methyl-functionalized amorphous SiO₂ (model of SiOCH) with 2.8 Si-CH₃/nm² and 1.4 OH/nm², reaction OH* + iPrOH → OiPr* + H2O (iPrOH = isopropanol), 1.45 nm² cell, gas at 10 Pa by transition-state theory on optB88-vdW//r²SCAN+rVV10 (remark: not checked against measurements; one patch of a glass that a learned potential made; the slab may have a lower form) → base-10 logarithm of the product desorption rate constant in s⁻¹ at 250 °C 13.0